Formula; Case; Method; Remark; Result
clean (111) facet of Cu; "reaction [C3H2N2]H* + HfCl4 → [C3H2N2]HfCl3* + HCl at a full inhibitor layer of imidazole (bound by imidazole → C3H3N2* + ½ H2; 6.1 per nm²), cell footprint 1.48 nm², gas pressure set to 10 Pa"; transition-state theory on optB88-vdW//r2SCAN+rVV10; "not checked against measurements; with estimated vibrations"; "Arrhenius activation energy E_a with the adsorbed state as initial state, T = 250 °C 2.18 eV; log10 of the forward rate constant from the adsorbed state (s⁻¹) at 250 °C -8.3; base-10 logarithm of the reactive sticking coefficient, 250 °C -20.3"
amorphous MoO3 surface bearing 4.1 OH groups per square nanometer, a model of the native oxide on Mo metal; "reaction O-[C4H12NSi]* + Hf(NMe2)4 → O-Hf(NMe2)3* + [C4H12NSi]NMe2 (Hf(NMe2)4 = tetrakis(dimethylamido)hafnium) at a full inhibitor layer of bis(dimethylamino)dimethylsilane (bound by SiMe2(NMe2)2 + H* → SiC4H12N* + C2H7N; 2.0 per nm²), less one molecule per cell,, cell footprint 1.46 nm², gas pressure set to 10 Pa"; transition-state theory on rev-vdW-DF2//r2SCAN+rVV10; "not checked against measurements; a structure isn't fully relaxed; from a constrained structure, not a true saddle; its electronic state is in doubt; may be too low, as electrons probably enter the slab's coarsely sampled conduction band; one patch of a glass that a learned potential made; other bonds change too; the separated products may be too high; with estimated vibrations"; "log10 of the site-normalized net reaction rate in s⁻¹ at 150 °C, with competing channels neglected -9.5; log10 of the site-normalized net reaction rate in s⁻¹ at 250 °C, with competing channels neglected -7.2; log10 of the site-normalized net reaction rate in s⁻¹ at 350 °C, with competing channels neglected -6.5"
wurtzite CoO(0001) with 5.7 bridging OH per nm² (a model of cobalt's native oxide), carrying the product of Ru(dmbd)(CO)3 → Ru(dmbd)(CO)2* + CO; reaction Ru(dmbd)(CO)2* + H2 → RuH(CO)2(dmbd·H)*, cell footprint 1.40 nm², gas pressure set to 10 Pa; transition-state theory on rev-vdW-DF2//r2SCAN+rVV10; "not checked against measurements; the product can fall back, so it assumes a further step that takes 1 s; this method nearly closes the oxide's gap"; "log10 of the site-normalized net reaction rate in s⁻¹ at 150 °C, with competing channels neglected -14.5; log10 of the site-normalized net reaction rate in s⁻¹ at 250 °C, with competing channels neglected -11.3; log10 of the site-normalized net reaction rate in s⁻¹ at 350 °C, with competing channels neglected -9.4; log10 of the site-normalized net reaction rate in s⁻¹ at 450 °C, with competing channels neglected -9.2"
Si(100)-(2×1), with one NH2 and one H on each dimer, and every NH2 on the same side of the row; "MoCl5 adsorbed on a full inhibitor layer of butanethiol (bound by BuSH + NH2* → C4H9S* + NH3; 3.4 per nm²), 1.18 nm² cell"; transition-state theory on HSE06-D3(BJ)//r2SCAN+rVV10; "not checked against measurements; its electronic state is in doubt; with estimated vibrations"; "Arrhenius parameter E_a of molecular desorption at 400 °C 0.49 eV; lg(k_des/s⁻¹), molecular desorption, T = 250 °C 11.8; lg(k_des/s⁻¹), molecular desorption, T = 400 °C 12.9"
amorphous HfO2 with 6.7 OH per nm²; "reaction MoCl5 → MoCl4* + Cl* at a full inhibitor layer of trimethoxy(propyl)silane (bound by Si(nPr)(OMe)3 + H* → SiC5H13O2* + CH4O; 2.5 per nm²), 1.19 nm² cell, gas at 10 Pa"; transition-state theory on rev-vdW-DF2//r2SCAN+rVV10; "not checked against measurements; from a constrained structure, not a true saddle; one patch of a glass that a learned potential made; with estimated vibrations"; "Arrhenius activation energy E_a with the adsorbed state as initial state, T = 400 °C 1.65 eV; log10 of the forward rate constant from the adsorbed state (s⁻¹) at 400 °C -1.7; base-10 logarithm of the reactive sticking coefficient, 400 °C -14.9"
bare Ru(0001); "reaction CoCp2 → C10H9Co* + H* (by C-H scission; CoCp2 = bis(cyclopentadienyl)cobalt) at a full inhibitor layer of acetylacetone (enol) (bound by Hacac → C5H7O2* + ½ H2; 2.5 per nm²), 1.57 nm² cell, gas at 10 Pa"; transition-state theory on rev-vdW-DF2//r2SCAN+rVV10; "not checked against measurements; an unconfirmed saddle; the inhibitors move aside, over an unknown barrier; with estimated vibrations"; "Arrhenius activation energy E_a with the adsorbed state as initial state, T = 250 °C 0.75 eV; log10 of the forward rate constant from the adsorbed state (s⁻¹) at 250 °C 4.5; log10 of the backward rate constant (s⁻¹) at 250 °C 9.3; base-10 logarithm of the reactive sticking coefficient, 250 °C -4.4"
amorphous SiO2 with 4.1 OH per nm²; "reaction O-[C3H9Si]* + GaCl3 → O-GaCl2* + [C3H9Si]Cl at a full inhibitor layer of (dimethylamino)trimethylsilane (bound by SiMe3(NMe2) + H* → SiC3H9* + C2H7N; 2.8 per nm²), less one molecule per cell,, 1.45 nm² cell, gas at 10 Pa"; transition-state theory on rev-vdW-DF2//r2SCAN+rVV10; "not checked against measurements; one patch of a glass that a learned potential made; the slab has a lower form; with estimated vibrations"; log10 of the forward rate constant from the adsorbed state (s⁻¹) at 250 °C -2.5
bare CoSi2(111), ending in a Si-Co-Si trilayer; "reaction C4H9S* → C4H9* + S* at a full inhibitor layer of butanethiol (bound by BuSH → C4H9S* + H*; 3.6 per nm²), 1.10 nm² cell"; transition-state theory on rev-vdW-DF2//r2SCAN+rVV10; "r2SCAN+rVV10 missed its lab check on layers' densities and losses; the loss may only thin the layer; the products may lie far above their lowest places; with estimated vibrations"; "log10 of the site-normalized net reaction rate in s⁻¹ at 150 °C, with competing channels neglected -2.6; log10 of the site-normalized net reaction rate in s⁻¹ at 250 °C, with competing channels neglected 0.5; log10 of the site-normalized net reaction rate in s⁻¹ at 350 °C, with competing channels neglected 2.6; log10 of the site-normalized net reaction rate in s⁻¹ at 450 °C, with competing channels neglected 4.1"
clean (111) facet of Rh; "bis(ethylcyclopentadienyl)ruthenium adsorbed on a full inhibitor layer of (dimethylamino)trimethylsilane (bound by SiMe3(NMe2) → SiC5H14N* + ½ H2; 2.0 per nm²), surface cell area 0.99 nm²"; transition-state theory on r2SCAN+rVV10; "not checked against measurements; crowded by its periodic images; r2SCAN+rVV10's magnetism here may be an artefact; with estimated vibrations"; "Arrhenius parameter E_a of molecular desorption at 250 °C 0.99 eV; log10 of the pre-exponential factor for molecular desorption in s⁻¹ at 250 °C 18.2; lg(k_des/s⁻¹), molecular desorption, T = 150 °C 6.5; lg(k_des/s⁻¹), molecular desorption, T = 250 °C 8.7; lg(k_des/s⁻¹), molecular desorption, T = 350 °C 10.2"
clean (0001) facet of Co; "reaction C5H14NSi* + H2O → SiMe3(NMe2) + OH* at a full inhibitor layer of (dimethylamino)trimethylsilane (bound by SiMe3(NMe2) → SiC5H14N* + ½ H2; 2.0 per nm²), cell footprint 1.47 nm², gas pressure set to 10 Pa"; transition-state theory on r2SCAN+rVV10; this method missed its lab check on layers' densities and losses; "log10(k_des/s⁻¹) of the gaseous product at 250 °C 10.0; base-10 logarithm of the reactive sticking coefficient, 250 °C -5.9"
hydroxylated monoclinic ZrO2(-111), with 4.5 bridging OH per nm², carrying the product of O-H* + Mo(NtBu)2(NMe2)2 → O-Mo(NtBu)2(NMe2)* + HNMe2; reaction Mo(NtBu)2(NMe2)* + H2 → MoH(NtBu)2* + HNMe2, surface cell area 1.33 nm²; optB88-vdW//r2SCAN+rVV10; not checked against measurements; "activation energy from the adsorbed state 1.71 eV; transition-state energy relative to the separated reactants 1.60 eV; ΔE_rxn (separated reactants → adsorbed products) -0.02 eV; reaction energy including product desorption, relative to the separated reactants 0.94 eV; product desorption energy 0.96 eV"
amorphous Al2O3 film surface with an areal OH density of 7.2/nm²; "reaction O-[C6H12BO2]* + MoO2Cl2 → O-MoOCl2(O[C6H12BO2])* at a full inhibitor layer of pinacolborane (bound by HBpin + H* → BC6H12O2* + H2; 2.7 per nm²), less one molecule per cell,, cell footprint 1.11 nm², gas pressure set to 10 Pa"; transition-state theory on ωB97M-V//r2SCAN+rVV10; "not checked against measurements; one patch of a glass that a learned potential made; the product can fall back, so it assumes a further step that takes 1 s; the slab has a lower form; with estimated vibrations"; "log10 of the site-normalized net reaction rate in s⁻¹ at 250 °C, with competing channels neglected -12.4; log10 of the site-normalized net reaction rate in s⁻¹ at 400 °C, with competing channels neglected -12.1; log10 of the site-normalized net reaction rate in s⁻¹ at 550 °C, with competing channels neglected -12.5"